Calculated properties

Crystal & Case & Theory & Remark & Result \\
\hline
adlayer of iPr-dad on Al/Co-terminated CoAl(110) & 1.6 nm² cell, iPr-dad: 1,4-diisopropyl-1,4-diazabutadiene & RPBE//rev-vdW-DF2 & not checked against measurements; a forced packing, past saturation & integral adsorption energy per adsorbate at 2.5 nm⁻² (negative if bound) 1.35 eV \\
clean Rh(111) & O atom (bonded to 2 O, and to Rh of the surface) of intact adsorbed O3, coverage 1.01 per nm² & r2SCAN ΔSCF on r2SCAN+rVV10 geometries & at best metastable, as a reacted form is lower & EB(O 1s) (EF = 0, calibrated to one experimental line) 532.97 eV \\